Simulation summary

Formula  Case  Theory  Remark  Relative change in ideal tensile strength versus bulk loaded along the same direction in the primitive cell [%]
Σ5 (210)[001] symmetric tilt grain boundary in L12 Al3Sc  pulled perpendicular to the grain boundary at 0 K with the cross-sectional lattice fixed, 56 sites, minimum width 4.1 Å, boundaries spaced 13 Å  DFT-r2SCAN  not checked against measurements  -24.6